First-principles data

compound	symmetry	system	functional	remark	result
Si4O5N2-on-silicon system with (001) substrate orientation	-	Si atom (bonded to 1 H at 1.50 Å, 3 O at 1.73 to 1.76 Å and 1 N at 1.82 Å; bonded to the added H; 3.1 Å into the amorphous Si4O5N2 from the interface) at interstitial H (charge -1; 4.2 Å into the amorphous Si4O5N2 from the interface) in a stack	HSE06 ΔSCF	atoms' shifts narrowly missed their lab check; one small model of the interface; the frozen core made Si's shifts 12% too large in test molecules	ΔBE (Si 2p, same atom, with defect minus without) -1.90 eV
amorphous Al2O3 with 7.2 OH per nm²	-	reaction O-H* + MoCl5 → O-MoCl4* + HCl at a full inhibitor layer of hexanethiol (bound by HexSH + OH* → C6H13S* + H2O; 4.5 per nm²), 1.11 nm² cell, gas at 10 Pa	transition-state theory on r²SCAN+rVV10	not checked against measurements; from a constrained structure, not a true saddle; one patch of a glass that a learned potential made; the slab has a lower form; with estimated vibrations	log10(ν / s⁻¹) of the reaction out of the adsorbed state at 400 °C 10.3; log10 of the rate constant from the adsorbed state in s⁻¹ at 400 °C -5.3
amorphous InGaZnO4 of low density (5.24 g/cm³)	-	Zn atom (bonded to 4 O; 2.74 Å from the defect) at interstitial H (charge +1; as a hydroxyl; nearest metals In at 2.6 Å, Zn at 2.7 Å, Zn at 2.7 Å, Zn at 2.7 Å and Ga at 3.3 Å)	r2SCAN meta-GGA	not checked against measurements; a learned potential made the glass; without the cell's charged background, about 0.2 eV higher per unit of positive charge; with the core hole its sign may differ	Zn 1s binding energy shift without final-state effects, relative to the Zn average in the defect-free film -0.02 eV; initial-state ΔBE(Zn 1s) vs. the same atom without the defect 0.21 eV
molybdenum interstitial in amorphous In2O3	-	charge +6, Fermi level at mid-gap, mean over cells' lowest sites	DD-PBE0 on r²SCAN geometries	not checked against measurements; a learned potential made the glass	solution energy relative to a free molybdenum atom -13.44 eV
free pair of neutral zirconium and mercury atoms	-	lowest electronic state found, spin-unrestricted	scalar-relativistic ωB97M-V	unlike r2SCAN's	net unpaired electron count at an internuclear distance of 0.7 Å 2; net unpaired electron count at an internuclear distance of 0.8 Å 0.00; net unpaired electron count at an internuclear distance of 1 Å 2; net unpaired electron count at an internuclear distance of 2.6 Å 2; net unpaired electron count at an internuclear distance of 2.8 Å 2
CaCu4In	F-43m	(111) top surface, current in that plane and perpendicular to [10-1], single crystal with fully diffuse surfaces	r²SCAN + a Boltzmann size-effect model	not checked against measurements; its bulk resistivity comes from a calculation that missed its lab check	square-wire resistivity at 295 K and 5 nm linewidth 41.0 micro-ohm cm; square-wire resistivity at 295 K and 10 nm linewidth 27.3 micro-ohm cm; square-wire resistivity at 295 K and 20 nm linewidth 20.5 micro-ohm cm
the gas-phase dissociative ionization e⁻ + GeMe(SiH3) → GeMe⁺ + SiH3 + 2 e⁻	-	-	PBE0-D3(BJ)//ωB97X-D3(BJ)	not checked against measurements	reaction threshold energy from thermochemistry at 0 K 9.38 eV
Si–O scission by 2 HF(aq) in the Si(OH)3-OSi(OH)3 cluster representing SiO2	-	3 further explicit waters, etchant at 1 mol/L, its parts already together, associative path	PBE0-D3(BJ)/SMD//B3LYP-D4	this method missed its lab check; the change with temperature is unreliable	log10 of the Eyring rate constant per bond (s⁻¹) at 80 °C and 1 M preassociated etchant 3.5